Calculated properties

Formula & Functional & Remark & Index of refraction at 1550 nm \\
\hline
amorphous Sb37Ge32Te31 & r²SCAN with HSE06's shift & a learned potential made the glass & 5.293 \\
amorphous Sb41Se59 & r²SCAN with HSE06's shift & a learned potential made the glass & 3.351 \\
amorphous Ge36As27P7Te30 & r²SCAN with HSE06's shift & a learned potential made the glass & 4.464 \\
amorphous Ge47Se37S16 & r²SCAN with HSE06's shift & a learned potential made the glass & 3.193 \\